crystal & system & functional & remark & initial-state Zn 1s core-level shift (CLS) from the mean Zn binding energy in the defect-free film [eV] & initial-state Zn 1s core-level binding energy shift relative to the same atom in the defect-free structure [eV] \\
\hline
amorphous InGaZnO$_{4}$ generated with a cooling rate of 270 K/ps & Zn atom (bonded to 4 O; 3.81 Å from the defect) at interstitial H (charge -1; as H on metal; nearest metals Zn at 1.7 Å, In at 1.8 Å, Zn at 2.9 Å, Ga at 3.2 Å and In at 3.4 Å) & r2SCAN & not checked against measurements; a learned potential made the glass; usually not the lowest form at this charge; includes a lasting rearrangement of the glass; without the cell's charged background, about 0.2 eV higher per unit of positive charge; with the core hole its sign may differ & -0.06 & 0.38 \\